Simulation summary

Calculations on CF4/Ir(211) with optB88-vdW//rev-vdW-DF2 (remark: the same calculation in rev-vdW-DF2 missed its lab check) yield an adsorption energy, with more negative values meaning stronger binding of -0.26 eV and a formation energy taking HF(g), CH4(g) and H2(g) as reference states of 2.20 eV.
Calculations on F/Mo(100) with 1.3 F atoms nm⁻² adsorbed on the originally clean surface (0.79 nm² cell) with r2SCAN+rVV10 (remark: a rebuilt layer, which a real surface needn't reach; from a provisional projection; r2SCAN+rVV10's magnetism here may be an artefact) yield an average back-bond ICOHP to Mo before surface modification (bonds that stay intact, surface Mo that receives 1 added F) of -2.24 eV and a mean ICOHP of the intact Mo–Mo back bonds after modification, for surface Mo bonded to 1 added F of -2.15 eV.